Formula, System, Functional, Remark, Segregation energy from an interstitial site in bulk NiSi2 (negative if bound) (most stable site) [eV]
interstitial O at the Σ3 (111)[1-10] symmetric tilt grain boundary in fluorite NiSi2, one impurity atom per 0.88 nm², r2SCAN, not checked against measurements, -1.72
interstitial C at the Si-terminated NiSi2(111)/Ta-terminated WC-type TaN(0001) coincidence interface, "1 solute per 0.88 nm², 7:12 surface unit cell match, twist angle 10.9°, TaN strain -1% and -1%", r2SCAN, "not checked against measurements; an idealized interface, with no sites tried inside the TaN", -2.72